Task: estimate the r2SCAN with HSE06 band edges result for a vacancy on the fluorine sublattice in hexagonal F3MgRb (6h site at (0.52, 0.04, 0.25)) (remark: further charges may be stable).
Answer: no. of unpaired electrons for defect charge +1 0.00, no. of unpaired electrons for defect charge 0 1 and no. of unpaired electrons for defect charge -1 0.00

Task: estimate the r2SCAN+rVV10 with HSE06 band edges result for interstitial Si in 2H-WS2 (space group P63/mmc).
Answer: no. of unpaired electrons for defect charge +2 0.00, no. of unpaired electrons for defect charge +1 1, no. of unpaired electrons for defect charge 0 0.00 and no. of unpaired electrons for defect charge -2 0.00

Task: estimate the r2SCAN+rVV10 with HSE06 band edges result for an oxygen interstitial in MgMoO6Te (space group P2_12_12).
Answer: no. of unpaired electrons for defect charge +2 0.00, no. of unpaired electrons for defect charge +1 1, no. of unpaired electrons for defect charge 0 0.00 and no. of unpaired electrons for defect charge -2 0.00

Q: What does r2SCAN with HSE06 band edges give for a lanthanum-on-strontium substitution in Au2BaO8Sr4 (space group I4/mmm) (remark: further charges may be stable)?
A: The no. of unpaired electrons for defect charge +1 is 0.00 and the no. of unpaired electrons for defect charge 0 is 1.